When Ta diffusion along the (21-31) twin boundary in hcp Ru is calculated with RPBE (remark: the same calculation in r2SCAN missed its lab check), the solute segregation energy from the preferred site in bulk ruthenium (negative for binding) is -0.54 eV.